Calculated properties

1. (0001) surface of β-Si3N4 terminated by F (6.0 nm⁻²) and NH (6.0 nm⁻²), etch step (*N)2(*NH)SiF + HCl(g) → (*N)(*NH)SiClF + *NH (HCl breaking the Si-N back bond (to *N)), 1.50 nm² cell: HSE06-D3(BJ)//r2SCAN+rVV10 (remark: r2SCAN+rVV10 missed its lab check on barriers; a higher saddle may lie on the way; the saddle covers only a later part of the step; the saddle covers only part of the step) reverse barrier height 0.07 eV
2. bond scission of adsorbed CH3CH2CH2CH3 that gives CH3CH2CH2CH2* and H* on rhodium (100): harmonic transition-state theory on r2SCAN+rVV10//rev-vdW-DF2 (remark: the same calculation in rev-vdW-DF2 missed its lab check on barriers) base-10 logarithm of the forward reaction rate constant in s⁻¹ at 200 °C 8.7, base-10 logarithm of the forward reaction rate constant in s⁻¹ at 300 °C 9.3, base-10 logarithm of the forward reaction rate constant in s⁻¹ at 400 °C 9.7, lg(k_rev/s⁻¹) at 300 °C, site-normalised, unit coverages 7.4, log10 of the probability of reaction per surface impingement from the gas at 300 °C -0.2
3. bilayer of α-In2Se3-type In2Te3 (fourfold side down) on α-In2Se3-type In2Te3 (fourfold side up) in AcBbA AcCbA stacking, sites lettered from the bottom, anions in capitals: rev-vdW-DF2 (remark: not checked against measurements; sensitive to the choice of valence shells) energy relative to AcBbA BaAcB stacking 105.48 meV per unit cell, interlayer gap Δz between the interfacial atomic planes 4.155 Å
4. N/Ru(10-11) penetration TS, the most weakly bound atom of an adsorbed layer of 10.6 N atoms/nm² (7 per cell), with the others left on the surface, between its most stable site on the surface and that up to 2.15 Å deep: rev-vdW-DF2 (remark: the highest saddle may be that of a move along the surface) N vibrational frequency (lower of two transverse modes, frozen lattice) 575 cm-1, N vib. freq. (fixed host, higher of 2 modes ⊥ to path) 641 cm-1
5. isolated graphene monolayer, one impact of a neutral 50 eV Ar atom, incident at 55° from the normal, on a line that passes 1.92 Å from C at the top and 1.27 Å from C at the top, slab at 0 K, depths below the host's highest atom, negative above it: r2SCAN molecular dynamics (remark: one trajectory, not a mean) distance between the projectile and the closest atom at time 0.8 fs 3.45 Å, distance between the projectile and the closest atom at time 5 fs 3.11 Å, distance between the projectile and the closest atom at time 9.2 fs 2.82 Å, distance between the projectile and the closest atom at time 13.4 fs 2.47 Å, distance between the projectile and the closest atom at time 17.6 fs 2.07 Å, distance between the projectile and the closest atom at time 21.9 fs 1.76 Å
6. aluminum nitride AlN, vacancy–zirconium defect pair (V_Al–Zr_Al), charge +1, spin 3/2, about Cs symmetry, nucleus: Zr with 5 N at 1.96 to 2.93 Å, part of the defect, 4.45 Å from the atom with the most spin: DFT-HSE06 (remark: the ground state is unsure; the isotropic part is numerically unsure by about 3 MHz; the isotropic part lacks core polarization) A(⁹¹Zr) principal value (smallest in magnitude) 0.80 MHz, intermediate-magnitude principal value of the ⁹¹Zr hyperfine tensor 1.58 MHz, largest-magnitude principal value of the ⁹¹Zr hyperfine tensor 1.78 MHz
7. cubic intermetallic AuAl2 (Fm-3m, no. 225), silver dopant on a gold site, rich limits set by the pure elements or spontaneous vacancies, ignoring other compounds: RPBE on r2SCAN geometries (remark: not checked against measurements) solution energy of Ag under Au-rich conditions, relative to bulk Ag 1.33 eV, solution energy of Ag under Al-rich conditions, relative to bulk Ag 0.08 eV
8. Ti (P63/mmc), Cl migration by the interstitial mechanism, in the fastest direction, within the (001) plane, under 1 bar of Cl2, as if the solution stayed dilute and no compound formed: r2SCAN + harmonic transition-state theory (remark: not checked against measurements; beyond the dilute limit, so only a formal value) common logarithm of the permeability coefficient in atoms per metre per second at 100 °C 9.2, common logarithm of the permeability coefficient in atoms per metre per second at 400 °C 12.9, common logarithm of the permeability coefficient in atoms per metre per second at 800 °C 14.6
9. cubic SiC (F-43m, no. 216), V substituting for Si at the C core of the Lomer edge dislocation, Burgers vector 1/2⟨110⟩, line along ⟨110⟩, glide plane (001), core structure: 5/7 ring, one defect per 12.3 Å of line: HSE06 on r2SCAN geometries (remark: not checked against measurements; the crystal between the cell's cores is strongly sheared) stable q (core site, EF − EV = Eg/2) 0.00 e, equilibrium charge state q in the bulk for EF = E_VBM + Eg/2 1 e, +1/0 charge-state transition energy at the dislocation core, referenced to the bulk valence band edge 0.67 eV, 0/-1 charge-state transition energy at the dislocation core, referenced to the bulk valence band edge 1.24 eV, charge transition level ε(+1/0) in the bulk, relative to the VBM 1.16 eV, charge transition level ε(0/-1) in the bulk, relative to the VBM 2.08 eV
10. a-SiO2 capped with 2.1 trimethylsiloxy and 2.1 OH groups per nm², O atom (bonded to C and Si of the surface) of reacted atomic O (turned into CH3O (with CH3 from the slab, on Si)), coverage 0.69 per nm²: r2SCAN+rVV10 (remark: one small patch, and a learned potential made the glass; the surface is metastable, as it has a lower form; other products may be lower) O–C bond length to the surface 1.42 Å, O–Si bond length to the surface 1.64 Å, perpendicular height above the outermost heavy atom of the adsorbate-free substrate -0.6 Å
11. MoOF4 on Mo(110) with 7.1 preadsorbed CH3 per nm², 1.12 nm² cell: rev-vdW-DF2 (remark: the layer rearranges into a higher form than its reference, and a lower one may exist) shortest Mo-Mo bond length at the adsorbate/surface interface 2.49 Å, d_min(F–Mo), adsorbate F to surface Mo 2.18 Å, d_min(O–Mo), adsorbate O to surface Mo 2.07 Å, longest Mo-F bond length in the adsorbate 2.10 Å, Mo–O bond distance in the adsorbate 2.08 Å
12. amorphous oxide of Ga and Zn in the atomic ratio 1:1, O atom (bonded to 1 Ga and 3 Zn; 2.82 Å from the defect) at interstitial H (charge -1; as H on metal; nearest metals Zn at 1.6 Å, Zn at 2.0 Å, Zn at 3.2 Å, Ga at 3.2 Å and Zn at 3.5 Å): HSE06 on r2SCAN geometries (remark: such values missed their lab check; a learned potential made the glass; usually not the lowest form at this charge) NQCC C_Q for ¹⁷O -4.11 MHz
13. freestanding ZrO2 membrane with (101) faces and 6 cation layers, derived from the tetragonal P42/nmc polymorph, indexed on a 3.6 × 3.6 × 5.2 Å cell, with 2 H2O taken up on each face, doped with 2 N for O and 1 O vacancy per 45 Å² cell, dopants in the outermost cation layer: r2SCAN+rVV10 (remark: not checked against measurements; sensitive to the arrangement of H) doping-induced change in the vacuum level difference (dopant-side surface minus opposite surface) -0.29 eV
14. amorphous oxide of In and Ga in the atomic ratio 1:2, O atom (bonded to 2 In and 1 Ga; 3.34 Å from the defect) at interstitial H (charge -1; as a hydroxyl; nearest metals Ga at 2.5 Å, Ga at 2.6 Å, In at 2.6 Å, Ga at 2.8 Å and In at 2.8 Å): HSE06 on r2SCAN geometries (remark: such values missed their lab check; a learned potential made the glass; metals trap two of the electrons, and in HSE06 such forms are almost never as stable as charge +1; includes a lasting rearrangement of the glass) NQCC C_Q for ¹⁷O 5.48 MHz
15. orthorhombic zirconium silicide ZrSi2 (Cmcm, no. 63), freestanding 1.56-nm-diameter nanowire oriented along the [001] direction, 42 atoms per repeat, as Zr14Si28: PBEsol on rescaled r2SCAN geometries (remark: this method missed its lab check on elements' work functions; partly reconstructed from the ideal cut) Φ 3.85 eV
16. fluorinated anatase TiO2(101), with 5.2 terminal F and 5.2 bridging F per nm², after adsorbing 6.9 HF per nm², 1.16 nm² cell: r2SCAN+rVV10 (remark: a rebuilt layer, which a real surface needn't reach; from a provisional projection) mean H-O ICOHP for added H bonded to 1 O -9.27 eV, mean BO(H–O) by ICOBI, added H bonded to 1 O 0.71
17. a single Hf adatom at a B step (with a triangular microfacet) of Al(111): DFT-PBEsol (remark: the same calculation in r2SCAN+rVV10 missed its lab check on metal adatoms; the adatom is metastable, as it's lower once it enters or rearranges the surface) Ead at the lower side of the step edge (isolated-atom reference, negative = stable) -5.816 eV
18. hexagonal tungsten carbide WC (P-6m2, no. 187), WC-type structure, in shear on (11-22) along [11-2-3], other stresses relaxed: DFT-r2SCAN modulus of rigidity at low strain 332 GPa
19. otherwise H-saturated Si(110) surface, gain peak (mostly the Si-H stretch of SiH bonded to three Si; the lower in wavenumber of 2 such) in the infrared difference spectrum (after less before, reacting groups only, field normal to the surface, 20 cm-1 line width) of the step GaCl3(g) → GaCl2* + Cl* (at two bonded surface atoms (bare Si and bare Si)), 1.3 nm² cell: r2SCAN+rVV10 (remark: not checked against measurements; the product may have lower forms) increase in infrared intensity per cell (equivalent single line of the same height) 5.1 km/mol
20. tetragonal intermetallic NbAl3 (I4/mmm, no. 139), D022 structure, under a constant hydrostatic pressure of 8 GPa, in tension along [100], other stresses relaxed, stress and strain counted from the hydrostatic state: DFT-r2SCAN (remark: not checked against measurements; approximate; only a few wavevectors were tested) soft-phonon-limited theoretical strength (true stress) 27.9 GPa, tensile engineering strain at first instability 14.4 %
21. monolayer of WSe2, one impact of a neutral 25 eV Kr atom, incident along the normal, on a line that passes 0.51 Å from Se at the top and 1.48 Å from W 1.7 Å below the top, slab at 0 K, at the moment of the greatest force on the projectile: RPBE on r2SCAN geometries (remark: not checked against measurements; one trajectory, not a mean) potential energy change ΔE_pot from the resting slab and far-off projectile 13.34 eV
22. Ir(111)-(2×2)-O (θ = 1/4, fcc sites), C atom (bonded to H and 2 C, and to Ir of the surface; one of 3 alike) of intact adsorbed CpH, coverage 0.98 per nm²: PBEsol ΔSCF on r2SCAN+rVV10 geometries (remark: its lab check passed, but had no case like this; a bond of the surface opens) C 1s BE (vs. EF, one-point calibration to experiment) 283.93 eV
23. gas-phase protonolysis SnCl2 + HN(CH3)2 → Sn(N(CH3)2)Cl + HCl: collision-limit rate theory on r2SCAN-D4//ωB97X-D3(BJ) (remark: the same calculation in ωB97M-V missed its lab check on rates; no saddle was found, and the real rate may be far lower) log10 of an upper bound on the high-pressure-limit rate coefficient in cm³ molecule⁻¹ s⁻¹ at 100 °C -20.4, log10 of an upper bound on the high-pressure-limit rate coefficient in cm³ molecule⁻¹ s⁻¹ at 200 °C -18.3, log10 of an upper bound on the high-pressure-limit rate coefficient in cm³ molecule⁻¹ s⁻¹ at 300 °C -16.9, log10 of an upper bound on the high-pressure-limit rate coefficient in cm³ molecule⁻¹ s⁻¹ at 400 °C -15.9
24. loss of H⁺ from [Te(HPO4)(OH)5]⁻ to give [Te(PO4)(OH)5]²⁻ in aqueous solution, ligand, in any protonation state: phosphate: DLPNO-CCSD(T)/CBS//B3LYP-D4 plus ωB97M-V/SMD solvation with no outer waters and a literature proton hydration energy (remark: the same calculation in ωB97M-V/SMD missed its lab check; the method's mean absolute error on like measurements is 4.4 log units) pKa (25 °C) 8.6
25. Si3Ge in the P-4m2 structure with 1.04% substitution of Si by Bi (3.8×10²⁰ cm⁻³), ordered alloy, periodic array of neutral dopants, site beside 2 Si and 2 Ge, at the undoped r2SCAN lattice, site symmetry mm2, no spin-orbit coupling: HSE06 on r2SCAN geometries (remark: not checked against measurements; another form is close in energy, and other methods may prefer it; the sampled k-points may miss some valleys) Fermi level relative to the conduction band minimum of the undoped host at the same electron concentration with a jellium background 0.301 eV
26. (0001)-oriented wurtzite Al0.86B0.14N between short-circuited silicon-terminated CoSi2(111) electrodes, 8 cation planes thick, ordered alloy with zigzag chains of the rarer cation, fluorite-type CoSi2 strained to fit the film, abrupt single-domain model, planes counted from the interface that the polarization points away from: r2SCAN+rVV10 (remark: not checked against measurements; the electrode is strained by up to 7.1%; an electrode reconstructed) Fermi-level density of states of cation layer 7 0.0018 per eV per cation, Fermi-level density of states of cation layer 8 0.024 per eV per cation
27. Co(acac)3 adsorbed on Si-terminated CoSi2(111) precovered with 4.0 I per nm², 1.49 nm² cell, acac: acetylacetonate: r2SCAN+rVV10//rev-vdW-DF2 (remark: the same calculation in rev-vdW-DF2 missed its lab check on clean surfaces; it binds differently on the clean surface) E_ads − E_ads(clean surface), positive if weaker 0.15 eV
28. rutile SnO2 (P42/mnm), Al on Sn's site next to Nb on Sn's site, charge +1, spin 1/2, about Cs symmetry, nucleus: Nb with 6 O at 1.89 to 2.08 Å, part of the defect, 4.69 Å from the atom with the most spin: PBEsol on HSE06 geometries Voronoi atomic spin population ρ -0.002 electrons
29. HfSSe(Se-Hf-S)/SnS2 on sliding AbC AcB → AbC BaC, HfSSe on top and its atoms listed from the bottom, sites lettered from the bottom, anions in capitals, strained to a common lattice: r2SCAN+rVV10 (remark: not checked against measurements) unit cell length a 3.671 Å, SnS2 layer biaxial strain 0.43 %, biaxial strain ε of the HfSSe layer (Se-Hf-S from the bottom) -0.43 %, magnitude of the electrostatic potential drop across a lone HfSSe layer on this lattice 0.047 V, change in the electrostatic potential rise from the vacuum below to the vacuum above -96.6 mV, switchable out-of-plane polarization P_2D (half the absolute change in dipole per area) 0.427 pC/m
30. Ti–O bond cleavage by HCl in the titanium silicate cluster model Ti(OSiH3)2(OH)-OSiH3 in aqueous solution, 3 further explicit waters, etchant at 1 mol/L, its parts already together, a path on which the metal first binds the new group: r2SCAN-D4/SMD//B3LYP-D4 (remark: this method missed its lab check; includes the metal's uptake of water; the metal may hold too few waters; forms with a further bridge, which can be much lower, were left out) relative Gibbs energy of the pre-reactive complex (25 °C, separated reactants as zero) -20.0 kJ mol⁻¹, G(TS1) − G(separated reactants) for Ti–Cl formation at 25 °C 29.7 kJ mol⁻¹, relative free energy of the pre-cleavage intermediate carrying a new non-aqua ligand on the metal (25 °C, sum of isolated reactants set to zero) 7.2 kJ mol⁻¹, Gibbs energy of the Ti–O cleavage transition state (TS2) at 25 °C measured from the reactants at infinite separation 33.1 kJ mol⁻¹, ΔG(separated reactants → product complex) at 25 °C 10.1 kJ mol⁻¹
31. theta-Al2O3, hydrogen–magnesium defect pair (H_i–Mg_Al), charge -1, spin 1/2, on the Al site with 6 O at a mean 1.93 Å, about C1 symmetry, nucleus: O with 3 Al at 1.78 to 1.87 Å, 2.25 Å from the atom with the most spin: DFT-HSE06 (remark: this charge is never the stable one) oxygen-17 hyperfine interaction tensor eigenvalue closest to zero -34.8 MHz, ¹⁷O A-tensor eigenvalue of intermediate magnitude -34.9 MHz, principal component of A(¹⁷O) with the largest absolute value -54.8 MHz, core correction A1c to the ¹⁷O Fermi-contact hyperfine coupling 4.56 MHz
32. gallium nitride GaN, scandium–manganese defect pair (Sc_Ga–Mn_Ga), charge +1, spin 3/2, about Cs symmetry, nucleus: N with 1 Mn at 1.96 Å and 3 Ga at 1.97 to 1.98 Å, 1.96 Å from the atom with the most spin: DFT-HSE06 atomic p spin population ρp (PAW sphere) 0.036 electrons